NiAs-type TiSb (P6₃/mmc) by r2SCAN+rVV10 (remark: the magnetic order is undecided) → magnetic moment per atom 0.0 μB per atom
GaPO4 (I-4) by DFT (PBEsol) → magnetic moment per atom 0.0 μB per atom
ordered Mg₀.₅Cd₀.₅Te₀.₅S₀.₅ (P3m1) by r2SCAN+rVV10 → magnetic moment per atom 0.0 μB per atom
Fe₅Al₂Si (I4/mmm) by r2SCAN meta-GGA → magnetic moment per atom 0.0 μB per atom
Ga₃O₃(PO₄) (R3m) by r2SCANh → magnetic moment per atom 0.0 μB per atom
Pb4SnS5 (I4/mmm) by HSE06 hybrid DFT → magnetic moment per atom 0.0 μB per atom
ZnInGaO₄ (R3m) by HSEsol → magnetic moment per atom 0.0 μB per atom
LuMg₂Ir (Cmcm) by r2SCAN meta-GGA → magnetic moment per atom 0.0 μB per atom
cubic BAs (F4̄3m) by r2SCAN meta-GGA → magnetic moment per atom 0.0 μB per atom
ordered Mg₀.₂₅Cd₀.₇₅S (I4̄2m) by r2SCAN+rVV10 → magnetic moment per atom 0.0 μB per atom
carlfriesite (CaTe₃O₈) by r2SCAN meta-GGA → magnetic moment per atom 0.0 μB per atom
Sc₅SiTe₄ (R3̄m) by r2SCAN+rVV10 → magnetic moment per atom 0.0 μB per atom
Bi₂ZnF₈ (C2/m) by HSE06 hybrid DFT → magnetic moment per atom 0.0 μB per atom
La₃Cu₂In₃ (C2/m) by r2SCAN meta-GGA → magnetic moment per atom 0.0 μB per atom
Gd3AlO6 (Cmc21) by r2SCAN+rVV10 (remark: the magnetic order is undecided) → magnetic moment per atom 0.7 μB per atom
CuCr2O4 (I41/amd) by r2SCANh → magnetic moment per atom 0.0 μB per atom [measured: saturation moment per atom = 0.071 μB (tetragonal spinel (c/a < 1), approximate)]
Mg₂Ga₂Se₄S (P3̄m1) by rev-vdW-DF2 → magnetic moment per atom 0.0 μB per atom
Fe₅Ni₄ (I4/mmm) by r2SCAN meta-GGA → magnetic moment per atom 1.9 μB per atom
BiSb₃Te₃ (R3̄m) by r2SCAN+rVV10 → magnetic moment per atom 0.0 μB per atom
Ni₃In₂S₂ (R3̄m) by r2SCAN+rVV10 → magnetic moment per atom 0.0 μB per atom
NiPdGe (P4/nmm) by r2SCAN meta-GGA → magnetic moment per atom 0.0 μB per atom
TiP (Fm-3m) by r2SCAN meta-GGA → magnetic moment per atom 0.0 μB per atom
Sr3Nb2O8 (R-3m) by HSE06 hybrid DFT → magnetic moment per atom 0.0 μB per atom
KTbZnO₃ (Cmcm) by r2SCAN meta-GGA (remark: 4f moments left out) → magnetic moment per atom 0.0 μB per atom
ZrRu₆P₄ (P6̄m2) by r2SCAN meta-GGA → magnetic moment per atom 0.0 μB per atom
La₂O₂(SO₄) (C2/c) by r2SCAN meta-GGA → magnetic moment per atom 0.0 μB per atom
Zr₂RuGa₃ (P6₃/mmc) by r2SCAN meta-GGA → magnetic moment per atom 0.1 μB per atom
Mg2HgZn2Se5 (Cmc21) by r2SCAN+rVV10 → magnetic moment per atom 0.0 μB per atom
Ti₂Co₃Pt₃ (Pmmm) by r2SCAN meta-GGA → magnetic moment per atom 0.3 μB per atom
Mn₅Co₃ (Cmmm) by r2SCAN+rVV10 → magnetic moment per atom 1.7 μB per atom
Dy₃Cu₃Sb₄ (I4̄3d) by HSE06 hybrid DFT (remark: 4f moments left out) → magnetic moment per atom 0.0 μB per atom
YRuCu (Imma) by r2SCAN meta-GGA → magnetic moment per atom 0.0 μB per atom